Task: estimate the DFT-HSE06 result for NbNOF6 in No. 101.
Answer: calculated band gap 5.39 eV

Task: estimate the an optimally tuned hybrid with spin-orbit coupling result for Rb2Si4O9 in P-1.
Answer: calculated band gap 8.50 eV

Q: What does r2SCANh give for MgAu2O4 in No. 88?
A: The calculated band gap is 2.72 eV.

Task: estimate the HSE06+D3 result for Ba3MgCd5As6 in Pnma.
Answer: calculated band gap 1.20 eV